Relaxed structures from a DFT study of Ru substituting for Si at the coincidence interface of tetragonal WSi2(110) with Si-terminated 3C-SiC(111)

They can include metastable forms and reference structures, such as a clean host or a free molecule. Learned potentials proposed many of the starting structures, and made any amorphous part.

A periodic cell (C36RuSi83W24), relaxed in r2SCAN with the first 30 atoms held:
144
Lattice="9.0288 0 0 4.4595 7.8506 0 -0.4558 -0.2653 24.1476" pbc="T T T"
Si -0.055 -0.036 20.827
Si 7.448 2.585 20.827
Si 1.467 2.605 20.884
Si 4.468 2.589 20.877
Si 2.936 5.221 20.877
Si 5.922 5.197 20.877
Si 2.953 -0.04 21.004
Si 5.972 -0.029 20.993
Si 8.93 5.203 21.004
C 8.975 1.719 21.373
C 4.418 4.322 21.438
C 2.96 1.753 21.627
C 5.986 1.76 21.574
C 7.391 4.273 21.568
C 10.493 4.323 21.627
C 5.844 6.931 21.568
C 8.92 6.942 21.581
C 11.993 6.951 21.574
Si 8.912 1.683 23.246
Si 4.374 4.296 23.319
Si 4.36 1.635 23.593
W 6.633 2.965 23.634
Si 11.082 5.598 23.593
W 4.332 6.918 23.634
Si 2.108 0.339 23.692
Si 6.671 0.378 23.738
W 2.113 2.98 23.669
Si 8.842 4.28 23.692
Si 6.616 5.601 23.697
W 8.863 6.909 23.809
Si 5.959 2.607 1.722
Si 10.481 2.595 1.688
Si 3.677 3.89 1.687
Si 8.197 3.87 1.745
Si 3.689 6.508 1.722
Si 5.892 7.831 1.744
W 3.711 1.28 1.802
W 8.226 1.283 1.813
W 5.934 5.204 1.78
W 10.453 5.208 1.802
Si 8.186 6.515 1.807
Si 10.442 7.828 1.807
Si 2.591 0.633 4.024
Si 7.12 0.639 4.028
Si 4.831 1.932 4.023
Si 9.343 1.933 4.037
W 2.564 3.243 4.035
W 7.08 3.25 4.038
Si 4.816 4.553 4.002
Si 9.337 4.554 4.024
Si 7.051 5.854 4.001
Si 11.573 5.86 4.023
W 4.801 7.165 4.038
W 9.316 7.172 4.061
Si 3.679 3.89 6.246
Si 1.451 -0.023 6.297
Si 5.98 -0.025 6.311
W 3.705 1.276 6.297
W 8.229 1.285 6.309
Si 1.45 2.594 6.311
Si 5.957 2.6 6.311
Si 8.204 3.887 6.297
W 5.938 5.206 6.274
W 10.447 5.205 6.298
Si 3.682 6.51 6.311
Si 8.201 6.523 6.301
W 7.08 3.236 8.53
Ru 4.681 4.477 8.547
Si 7.063 5.861 8.507
W 4.789 7.174 8.53
Si 2.589 0.633 8.613
Si 7.103 0.629 8.629
Si 4.85 1.884 8.61
Si 9.339 1.931 8.627
W 2.57 3.246 8.602
Si 9.336 4.553 8.613
Si 11.54 5.902 8.611
W 9.312 7.17 8.551
W 5.92 5.196 10.623
Si 1.453 -0.052 10.833
W 3.702 1.246 10.838
W 8.215 1.277 10.79
Si 5.961 2.598 10.81
Si 8.179 3.903 10.833
W 10.418 5.217 10.838
Si 3.682 6.513 10.81
Si 8.178 6.51 10.818
Si 3.661 3.881 10.926
Si 5.972 -0.03 11.049
Si 1.426 2.58 11.111
Si 5.938 5.207 13.175
Si -0.074 0.02 13.273
Si 3.03 0.05 13.29
Si 4.396 2.511 13.283
Si 7.487 2.541 13.274
Si 2.832 5.197 13.283
Si 9.047 5.225 13.29
Si 5.977 -0.025 13.375
Si 1.446 2.592 13.46
C 4.412 4.319 13.842
C 7.477 4.334 13.858
C 5.94 6.976 13.857
C 5.955 1.727 13.957
C 8.966 1.714 14.042
C 11.95 6.94 13.957
C 8.94 6.954 13.993
C 2.94 1.722 14.088
C 10.456 4.321 14.088
Si 5.955 1.72 15.846
Si 4.428 4.328 15.774
Si 7.464 4.337 15.795
Si 11.943 6.944 15.845
Si 5.936 6.963 15.795
Si 2.956 1.718 15.928
Si 8.967 1.714 15.905
Si 10.46 4.337 15.927
Si 8.936 6.952 15.867
C 5.944 3.474 16.433
C 4.434 6.068 16.433
C 1.451 0.832 16.516
C 4.469 0.835 16.531
C 7.452 0.833 16.49
C 2.957 3.472 16.515
C 8.947 3.466 16.516
C 7.432 6.076 16.477
C 10.44 6.089 16.531
Si 5.944 3.466 18.331
Si 4.427 6.072 18.331
Si 1.454 0.838 18.388
Si 4.463 0.827 18.417
Si 7.455 0.834 18.367
Si 2.952 3.469 18.378
Si 8.953 3.465 18.388
Si 7.436 6.079 18.39
Si 10.43 6.088 18.417
C -0.058 -0.042 18.962
C 1.454 2.597 19.004
C 4.453 2.577 19.004
C 7.441 2.585 18.962
C 2.918 5.214 19.004
C 5.931 5.202 18.991
C 2.945 -0.03 19.074
C 5.976 -0.026 19.082
C 8.935 5.191 19.074

A slab (C36RuSi83W24, net moment 8.7 μB), relaxed in r2SCAN with the first 30 atoms held:
144
Lattice="9.0288 0 0 4.4595 7.8506 0 0 0 34.72" pbc="T T F"
Si 7.448 2.585 14.011
Si 13.433 7.814 14.011
Si 4.469 2.589 14.061
Si 10.497 2.604 14.068
Si 5.922 5.197 14.061
Si 11.966 5.221 14.061
Si 8.931 5.202 14.188
Si 7.412 7.81 14.188
Si 10.431 7.822 14.177
C 8.975 1.719 14.557
C 4.418 4.321 14.622
C 2.96 1.752 14.811
C 5.986 1.759 14.758
C 7.391 4.272 14.752
C 10.493 4.323 14.811
C 5.844 6.931 14.752
C 8.92 6.942 14.765
C 11.994 6.95 14.758
Si 8.912 1.682 16.43
Si 4.374 4.296 16.503
Si 4.36 1.635 16.777
W 6.633 2.964 16.818
Si 11.082 5.598 16.777
W 4.332 6.918 16.818
Si 2.108 0.339 16.876
Si 6.671 0.378 16.922
W 2.113 2.98 16.853
Si 8.843 4.28 16.876
Si 6.616 5.601 16.881
W 8.863 6.908 16.993
Si 4.463 2.591 6.5
Si 7.473 2.597 6.518
Si 10.485 2.596 6.517
Si 5.956 5.215 6.506
Si 8.96 5.214 6.513
Si 11.966 5.213 6.5
Si 7.439 7.828 6.513
Si 10.443 7.827 6.509
Si 13.457 7.828 6.518
C 2.964 1.72 7.138
C 5.968 1.719 7.133
C 8.981 1.721 7.138
C 4.448 4.338 7.112
C 7.459 4.341 7.141
C 10.468 4.341 7.138
C 5.938 6.954 7.141
C 8.944 6.955 7.144
C 11.951 6.953 7.133
Si 2.963 1.718 9.036
Si 5.962 1.716 9.031
Si 8.978 1.72 9.037
Si 4.445 4.336 9.01
Si 7.457 4.341 9.039
Si 10.465 4.341 9.036
Si 11.945 6.95 9.031
Si 5.936 6.953 9.039
Si 8.94 6.953 9.043
C 5.947 3.464 9.648
C 4.428 6.073 9.648
C 1.461 0.847 9.666
C 4.465 0.839 9.685
C 7.469 0.842 9.654
C 2.949 3.466 9.653
C 8.966 3.465 9.666
C 7.443 6.082 9.689
C 10.442 6.081 9.685
Si 7.464 0.839 11.543
Si 2.948 3.465 11.542
Si 5.947 3.461 11.534
Si 4.425 6.075 11.534
Si 1.459 0.847 11.559
Si 4.46 0.829 11.589
Si 8.965 3.464 11.559
Si 7.443 6.082 11.593
Si 10.432 6.082 11.589
C 7.452 2.586 12.139
C 13.437 7.816 12.139
C 4.449 2.577 12.178
C 10.485 2.597 12.177
C 5.934 5.203 12.176
C 11.946 5.209 12.178
C 10.438 7.825 12.243
C 8.941 5.188 12.251
C 7.406 7.826 12.251
Si 10.028 2.331 19.028
Si 3.222 3.625 19.025
W 3.255 1.013 19.134
W 7.769 1.016 19.144
Si 5.503 2.343 19.058
Si 7.741 3.604 19.079
W 5.479 4.938 19.119
W 9.996 4.943 19.134
Si 7.727 6.247 19.145
Si 12.262 6.241 19.057
Si 5.436 7.564 19.079
Si 9.984 7.56 19.142
Si 2.134 0.367 21.358
Si 6.66 0.37 21.361
Si 4.37 1.667 21.361
Si 8.891 1.668 21.37
W 2.111 2.977 21.375
W 6.623 2.979 21.38
Si 4.362 4.288 21.355
Si 8.881 4.287 21.358
Si 6.589 5.583 21.36
Si 11.117 5.589 21.361
W 4.341 6.9 21.38
W 8.854 6.902 21.402
W 3.251 1.021 23.634
W 7.771 1.016 23.639
Si 5.506 2.321 23.639
Si 3.23 3.628 23.625
Si 7.746 3.627 23.636
W 5.481 4.939 23.643
W 10.002 4.935 23.634
Si 7.73 6.247 23.643
Si 12.247 6.253 23.639
Si 5.46 7.555 23.636
Si 9.979 7.557 23.647
Si 10.023 2.327 23.651
Si 2.123 0.353 25.918
Si 6.65 0.364 25.933
Si 4.382 1.662 25.918
W 2.1 2.97 25.918
W 6.616 2.976 25.877
Si 4.353 4.282 25.937
Si 8.864 4.283 25.918
Si 6.599 5.589 25.929
Si 11.118 5.601 25.918
W 4.335 6.895 25.877
W 8.86 6.905 25.888
Si 8.907 1.677 25.969
W 3.193 1.035 28.038
W 9.986 4.877 28.038
W 7.812 1.04 28.082
W 5.471 4.933 28.064
Si 5.524 2.329 28.212
Si 7.754 6.261 28.195
Si 12.261 6.264 28.212
Si 3.206 3.614 28.294
Si 7.708 3.622 28.272
Si 5.437 7.525 28.272
Si 9.914 7.519 28.263
Ru 10.019 2.324 28.406

A slab (C36RuSi83W24, net moment 4.7 μB), relaxed in r2SCAN with the first 30 atoms held:
144
Lattice="9.0288 0 0 4.4595 7.8506 0 0 0 34.72" pbc="T T F"
Si 7.448 2.585 14.011
Si 13.433 7.814 14.011
Si 4.469 2.589 14.061
Si 10.497 2.604 14.068
Si 5.922 5.197 14.061
Si 11.966 5.221 14.061
Si 8.931 5.202 14.188
Si 7.412 7.81 14.188
Si 10.431 7.822 14.177
C 8.975 1.719 14.557
C 4.418 4.321 14.622
C 2.96 1.752 14.811
C 5.986 1.759 14.758
C 7.391 4.272 14.752
C 10.493 4.323 14.811
C 5.844 6.931 14.752
C 8.92 6.942 14.765
C 11.994 6.95 14.758
Si 8.912 1.682 16.43
Si 4.374 4.296 16.503
Si 4.36 1.635 16.777
W 6.633 2.964 16.818
Si 11.082 5.598 16.777
W 4.332 6.918 16.818
Si 2.108 0.339 16.876
Si 6.671 0.378 16.922
W 2.113 2.98 16.853
Si 8.843 4.28 16.876
Si 6.616 5.601 16.881
W 8.863 6.908 16.993
Ru 7.5 0.84 4.662
Si 6.147 0.068 6.389
Si 8.841 0.062 6.412
Si 7.473 2.397 6.393
Si 5.919 5.221 6.436
Si 7.41 7.848 6.445
Si 4.49 2.571 6.567
Si 10.439 2.554 6.565
Si 11.975 5.264 6.55
Si 8.949 5.214 6.773
C 7.442 4.28 6.971
C 5.879 6.982 7.012
C 8.981 6.989 6.974
C 2.957 1.718 7.125
C 4.441 4.336 7.101
C 10.468 4.334 7.101
C 5.949 1.723 7.238
C 8.985 1.727 7.258
C 11.941 6.937 7.25
Si 2.954 1.708 9.03
Si 4.446 4.343 9.005
Si 7.447 4.317 8.996
Si 5.908 6.965 8.961
Si 8.951 6.966 9.001
Si 5.963 1.712 9.066
Si 8.972 1.714 9.082
Si 10.461 4.339 9.061
Si 11.944 6.952 9.075
C 2.948 3.462 9.642
C 5.946 3.47 9.646
C 7.435 6.082 9.598
C 1.463 0.834 9.671
C 4.455 0.831 9.683
C 7.464 0.84 9.704
C 8.955 3.473 9.673
C 4.436 6.073 9.652
C 10.427 6.081 9.691
Si 2.945 3.465 11.541
Si 5.951 3.467 11.534
Si 4.432 6.077 11.533
Si 1.46 0.838 11.557
Si 4.456 0.82 11.59
Si 7.463 0.838 11.565
Si 8.958 3.47 11.565
Si 7.44 6.082 11.561
Si 10.423 6.084 11.595
C 7.449 2.59 12.146
C 13.438 7.813 12.146
C 4.449 2.576 12.168
C 10.482 2.595 12.171
C 5.938 5.206 12.171
C 8.933 5.192 12.245
C 11.945 5.21 12.172
C 7.405 7.819 12.245
C 10.433 7.823 12.251
Si 10.025 2.33 19.029
Si 3.221 3.625 19.024
W 3.253 1.013 19.134
W 7.768 1.016 19.143
Si 5.501 2.343 19.059
Si 7.739 3.604 19.08
W 5.478 4.938 19.118
W 9.995 4.942 19.134
Si 7.726 6.247 19.144
Si 12.261 6.241 19.059
Si 5.435 7.564 19.08
Si 9.983 7.561 19.143
Si 2.131 0.366 21.361
Si 6.657 0.369 21.362
Si 4.367 1.667 21.364
Si 8.888 1.668 21.369
W 2.109 2.977 21.37
W 6.621 2.976 21.379
Si 4.358 4.287 21.355
Si 8.878 4.287 21.361
Si 6.589 5.585 21.36
Si 11.114 5.588 21.364
W 4.337 6.901 21.379
W 8.853 6.903 21.398
W 3.253 1.008 23.632
W 7.772 1.018 23.645
Si 5.5 2.323 23.637
Si 10.018 2.326 23.634
Si 3.223 3.626 23.645
Si 7.748 3.631 23.643
W 5.482 4.941 23.623
W 9.99 4.945 23.632
Si 7.73 6.249 23.645
Si 12.244 6.249 23.637
Si 5.463 7.558 23.643
Si 9.977 7.557 23.652
W 2.132 2.991 25.837
Si 6.658 0.37 25.945
Si 4.365 1.664 25.937
W 6.618 2.982 25.872
Si 4.35 4.282 25.907
Si 6.608 5.596 25.908
Si 11.11 5.588 25.937
W 4.34 6.896 25.872
W 8.854 6.903 25.887
Si 2.111 0.393 25.961
Si 8.904 1.677 25.967
Si 8.892 4.256 25.961
W 5.461 4.928 28.017
W 3.241 0.998 28.087
W 7.778 1.022 28.079
W 9.976 4.94 28.087
Si 5.512 2.365 28.193
Si 3.183 3.602 28.189
Si 7.677 3.645 28.226
Si 7.708 6.237 28.189
Si 12.286 6.239 28.193
Si 5.44 7.489 28.226
Si 9.955 7.544 28.183

A slab (C36RuSi83W24, net moment 6.7 μB), relaxed in r2SCAN with the first 30 atoms held:
144
Lattice="9.0288 0 0 4.4595 7.8506 0 0 0 34.72" pbc="T T F"
Si 7.448 2.585 14.011
Si 13.433 7.814 14.011
Si 4.469 2.589 14.061
Si 10.497 2.604 14.068
Si 5.922 5.197 14.061
Si 11.966 5.221 14.061
Si 8.931 5.202 14.188
Si 7.412 7.81 14.188
Si 10.431 7.822 14.177
C 8.975 1.719 14.557
C 4.418 4.321 14.622
C 2.96 1.752 14.811
C 5.986 1.759 14.758
C 7.391 4.272 14.752
C 10.493 4.323 14.811
C 5.844 6.931 14.752
C 8.92 6.942 14.765
C 11.994 6.95 14.758
Si 8.912 1.682 16.43
Si 4.374 4.296 16.503
Si 4.36 1.635 16.777
W 6.633 2.964 16.818
Si 11.082 5.598 16.777
W 4.332 6.918 16.818
Si 2.108 0.339 16.876
Si 6.671 0.378 16.922
W 2.113 2.98 16.853
Si 8.843 4.28 16.876
Si 6.616 5.601 16.881
W 8.863 6.908 16.993
Ru 2.953 1.712 4.951
Si 2.976 0.037 6.538
Si 1.507 2.564 6.538
Si 4.411 2.562 6.522
Si 7.473 2.603 6.508
Si 5.96 5.212 6.498
Si 8.954 5.21 6.504
Si 11.966 5.201 6.471
Si 10.432 7.833 6.482
Si 13.467 7.834 6.49
C 5.96 1.725 7.108
C 8.988 1.727 7.116
C 4.449 4.329 7.09
C 7.458 4.34 7.142
C 10.466 4.33 7.111
C 5.944 6.957 7.119
C 8.934 6.958 7.119
C 11.95 6.952 7.093
C 2.965 1.721 7.314
Si 5.957 1.716 9.021
Si 8.981 1.72 9.028
Si 4.442 4.332 9
Si 7.456 4.34 9.037
Si 10.466 4.336 9.025
Si 11.944 6.95 9.003
Si 5.937 6.956 9.03
Si 8.936 6.955 9.032
Si 2.962 1.718 9.122
C 7.468 0.84 9.636
C 5.944 3.462 9.643
C 4.426 6.073 9.63
C 1.449 0.84 9.69
C 4.475 0.832 9.708
C 2.948 3.478 9.677
C 8.966 3.464 9.661
C 7.442 6.082 9.683
C 10.442 6.081 9.664
Si 7.463 0.838 11.534
Si 5.945 3.459 11.531
Si 4.423 6.075 11.525
Si 1.452 0.843 11.571
Si 4.466 0.825 11.6
Si 2.947 3.473 11.554
Si 8.965 3.463 11.556
Si 7.442 6.083 11.59
Si 10.432 6.083 11.58
C 7.451 2.585 12.135
C 13.431 7.812 12.141
C 4.448 2.577 12.181
C 10.484 2.597 12.181
C 5.931 5.203 12.171
C 8.941 5.188 12.246
C 11.945 5.214 12.18
C 10.441 7.822 12.245
C 7.405 7.825 12.255
Si 10.025 2.33 19.028
Si 3.221 3.625 19.024
W 3.253 1.013 19.134
W 7.767 1.016 19.143
Si 5.501 2.342 19.059
Si 7.739 3.604 19.079
W 5.478 4.938 19.118
W 9.994 4.942 19.135
Si 7.725 6.246 19.143
Si 12.261 6.241 19.059
Si 5.435 7.563 19.079
Si 9.983 7.56 19.143
Si 2.131 0.366 21.361
Si 6.657 0.369 21.362
Si 4.367 1.667 21.365
Si 8.888 1.668 21.369
W 2.108 2.977 21.37
W 6.621 2.976 21.379
Si 4.358 4.286 21.355
Si 8.878 4.286 21.361
Si 6.589 5.585 21.36
Si 11.114 5.588 21.365
W 4.336 6.901 21.379
W 8.852 6.902 21.398
W 3.252 1.008 23.632
W 7.771 1.018 23.645
Si 5.5 2.323 23.638
Si 10.018 2.325 23.634
Si 3.223 3.626 23.645
Si 7.748 3.631 23.643
W 5.481 4.94 23.623
W 9.99 4.945 23.632
Si 7.729 6.249 23.645
Si 12.243 6.249 23.638
Si 5.462 7.558 23.643
Si 9.976 7.557 23.652
W 2.131 2.99 25.837
Si 6.657 0.37 25.945
Si 4.364 1.663 25.937
W 6.617 2.981 25.872
Si 4.349 4.281 25.907
Si 6.607 5.596 25.908
Si 11.109 5.587 25.937
W 4.339 6.895 25.872
W 8.853 6.903 25.887
Si 2.11 0.393 25.962
Si 8.903 1.677 25.967
Si 8.891 4.255 25.962
W 5.46 4.928 28.017
W 3.24 0.997 28.087
W 7.778 1.022 28.079
W 9.975 4.939 28.087
Si 5.511 2.365 28.193
Si 3.182 3.602 28.189
Si 7.676 3.645 28.226
Si 7.707 6.236 28.189
Si 12.285 6.239 28.193
Si 5.439 7.488 28.226
Si 9.954 7.544 28.183

A slab (C36RuSi83W24, net moment 5.2 μB), relaxed in r2SCAN with the first 30 atoms held:
144
Lattice="9.0288 0 0 4.4595 7.8506 0 0 0 34.72" pbc="T T F"
Si 7.448 2.585 14.011
Si 13.433 7.814 14.011
Si 4.469 2.589 14.061
Si 10.497 2.604 14.068
Si 5.922 5.197 14.061
Si 11.966 5.221 14.061
Si 8.931 5.202 14.188
Si 7.412 7.81 14.188
Si 10.431 7.822 14.177
C 8.975 1.719 14.557
C 4.418 4.321 14.622
C 2.96 1.752 14.811
C 5.986 1.759 14.758
C 7.391 4.272 14.752
C 10.493 4.323 14.811
C 5.844 6.931 14.752
C 8.92 6.942 14.765
C 11.994 6.95 14.758
Si 8.912 1.682 16.43
Si 4.374 4.296 16.503
Si 4.36 1.635 16.777
W 6.633 2.964 16.818
Si 11.082 5.598 16.777
W 4.332 6.918 16.818
Si 2.108 0.339 16.876
Si 6.671 0.378 16.922
W 2.113 2.98 16.853
Si 8.843 4.28 16.876
Si 6.616 5.601 16.881
W 8.863 6.908 16.993
Ru 2.953 1.713 4.979
Si 2.976 0.025 6.548
Si 1.496 2.57 6.549
Si 4.421 2.568 6.533
Si 7.472 2.605 6.502
Si 5.962 5.211 6.492
Si 8.952 5.208 6.498
Si 11.966 5.204 6.467
Si 10.435 7.832 6.477
Si 13.464 7.833 6.486
C 5.963 1.724 7.109
C 8.984 1.725 7.117
C 4.449 4.332 7.091
C 7.458 4.34 7.144
C 10.466 4.333 7.112
C 5.942 6.955 7.12
C 8.936 6.956 7.119
C 11.95 6.952 7.098
C 2.965 1.721 7.298
Si 5.958 1.716 9.022
Si 8.98 1.72 9.029
Si 4.443 4.333 9.001
Si 7.455 4.34 9.037
Si 10.465 4.337 9.026
Si 11.944 6.949 9.004
Si 5.937 6.954 9.031
Si 8.937 6.954 9.033
Si 2.962 1.718 9.116
C 7.468 0.84 9.637
C 5.944 3.462 9.643
C 4.426 6.073 9.631
C 1.45 0.841 9.686
C 4.473 0.832 9.704
C 2.948 3.476 9.673
C 8.966 3.464 9.661
C 7.442 6.082 9.683
C 10.443 6.081 9.665
Si 7.463 0.838 11.535
Si 5.945 3.459 11.531
Si 4.423 6.075 11.526
Si 1.452 0.843 11.57
Si 4.465 0.825 11.599
Si 2.947 3.472 11.553
Si 8.965 3.463 11.556
Si 7.442 6.082 11.59
Si 10.432 6.083 11.581
C 7.451 2.585 12.135
C 13.431 7.812 12.14
C 4.448 2.577 12.18
C 10.484 2.597 12.179
C 5.932 5.203 12.171
C 8.941 5.188 12.245
C 11.945 5.214 12.179
C 10.441 7.822 12.243
C 7.405 7.825 12.253
Si 10.026 2.33 19.029
Si 3.221 3.625 19.023
W 3.254 1.013 19.134
W 7.768 1.016 19.143
Si 5.502 2.343 19.059
Si 7.74 3.605 19.079
W 5.479 4.939 19.118
W 9.995 4.943 19.134
Si 7.726 6.247 19.143
Si 12.262 6.241 19.059
Si 5.436 7.564 19.079
Si 9.984 7.561 19.142
Si 2.133 0.367 21.361
Si 6.658 0.37 21.362
Si 4.368 1.668 21.364
Si 8.889 1.669 21.369
W 2.11 2.978 21.37
W 6.622 2.977 21.379
Si 4.359 4.287 21.355
Si 8.88 4.287 21.361
Si 6.59 5.586 21.36
Si 11.115 5.589 21.364
W 4.338 6.902 21.379
W 8.854 6.903 21.398
W 3.255 1.009 23.632
W 7.773 1.019 23.645
Si 5.502 2.324 23.637
Si 10.02 2.327 23.634
Si 3.225 3.627 23.645
Si 7.75 3.632 23.643
W 5.483 4.941 23.623
W 9.992 4.946 23.632
Si 7.732 6.25 23.645
Si 12.245 6.25 23.637
Si 5.464 7.559 23.643
Si 9.978 7.558 23.652
W 2.134 2.992 25.836
Si 6.659 0.371 25.945
Si 4.366 1.665 25.937
W 6.619 2.982 25.872
Si 4.351 4.282 25.907
Si 6.609 5.597 25.908
Si 11.111 5.588 25.937
W 4.341 6.896 25.872
W 8.856 6.904 25.887
Si 2.113 0.394 25.961
Si 8.905 1.678 25.967
Si 8.893 4.256 25.961
W 5.462 4.929 28.017
W 3.243 0.998 28.087
W 7.78 1.023 28.079
W 9.977 4.941 28.087
Si 5.514 2.366 28.193
Si 3.184 3.603 28.189
Si 7.678 3.647 28.225
Si 7.71 6.237 28.19
Si 12.288 6.24 28.192
Si 5.442 7.49 28.225
Si 9.957 7.545 28.183
